## L11 AgPt(10-10) surface, thickness t = 4.1 Å
PBEsol results
work function: 5.30 eV

## NiPdCoFe3(010) surface (Amm2), thickness t = 3.7 Å
PBEsol results
work function: 4.70 eV

## ordered Sn0.5Ge0.5(10-10) surface (P-3m1), 11.1 Å layer with hydrogen surface passivation
r2SCAN+D3(BJ) results
work function: 4.31 eV

## CrNaSe2(11-20) surface (R-3m), thickness t = 3.7 Å
r2SCAN results
work function: 4.27 eV

## ordered Zr0.5Ti0.5Si2(110) surface (F222), thickness t = 8.5 Å
r2SCAN results
work function: 4.00 eV

## BaHfSbBi (R3m), (11-20) surface, 6.6 Å film
PBE results
work function: 3.34 eV

## CuMnAl2(110) surface (P4/mmm), thickness t = 4.0 Å
PBE results
work function: 4.44 eV

## Bi2Ca(001) surface (Cmcm), thickness t = 11.3 Å
PBEsol results
work function: 3.82 eV

## InTi(110) surface (P4/mmm), thickness t = 4.2 Å
PBEsol results
work function: 4.20 eV

## khatyrkite (CuAl2), (101) surface, thickness t = 7.6 Å
PBE+D4 results
work function: 4.48 eV

## Cu3Sn (P63/mmc), (0001) surface, 6.3 Å film
r2SCAN results
remark: doubtful: the k-mesh, or the interpolation on it, may be too coarse
work function: 4.68 eV

## NiCoSi4(101) surface (P4/mmm), thickness t = 6.2 Å
PBE results
work function: 4.98 eV

## gold (Au), (111) thin film, t ≈ 12 Å, outermost Au atoms replaced with Ni
PBE results
work function: 4.80 eV

## NiAs-type chromium antimonide(10-10) surface, thickness t = 6.7 Å
AM05 results
work function: 4.59 eV

## cubic Sn3Y(111) surface, thickness t = 8.1 Å
PBE results
work function: 3.99 eV

## WMoSi4 (Imma), (110) surface, 7.8 Å film
PBEsol results
work function: 4.87 eV

## NiFe (C2/m), (100) surface, 16.5 Å film
PBE results
work function: 4.84 eV

## In, (001) film, about 12 Å thick
PBE results
work function: 3.88 eV

## Nb2N3(10-10) surface (P-3m1), thickness t = 10.4 Å
r2SCAN results
work function: 3.50 eV

## lanthanum monosilicide (LaSi) (Cmcm), (100) surface, thickness t = 4.6 Å
r2SCAN results
work function: 2.96 eV

## Ni2InSb (Pmn21), (100) surface, 7.7 Å film
LDA results
work function: 4.71 eV

## L12 Au3Ni(111) surface (Pm-3m), thickness t = 9.1 Å
PBE results
work function: 5.18 eV

## NiCrTe2(010) surface (Imm2), thickness t = 11.4 Å
PBE results
work function: 4.55 eV

## Hf2CH(11-20) surface (R-3m), thickness t = 9.8 Å
PBE results
work function: 3.38 eV

## PtVSe2Te2 (Cm), free-standing 2D crystal, 2 layers thick
optB88-vdW results
work function: 4.84 eV

## C40 chromium disilicide(0001) surface (P6_222), thickness t = 4.2 Å
r2SCAN results
remark: doubtful
work function: 4.52 eV
experiment: CrSi2 (P6222): work function = 3.9 eV (approximate mid-value of reported values)

## Si2CGe (P3m1), (11-20) surface, 8.6 Å film
PBE results
work function: 4.24 eV

## Mo2W(001) surface (Fmmm), thickness t = 6.6 Å
PBE results
work function: 4.65 eV

## δ-AuSn (P63/mmc), (10-10) surface, 3.8 Å film
r2SCAN results
work function: 4.46 eV

## ZnAgLi6(10-10) surface (R-3m), thickness t = 3.9 Å
PBE results
work function: 2.07 eV

## ordered Hf0.5Ti0.5Ge0.5Si1.5, (100) thin film, slab thickness of about 9 Å, indexed in the ordered cell, Ge atoms nearest the surface replaced with Pd
PBE results
work function: 4.10 eV

## ordered MnSi0.5Ge0.5(100) surface (P2_1), thickness t = 13.7 Å
LDA results
work function: 4.58 eV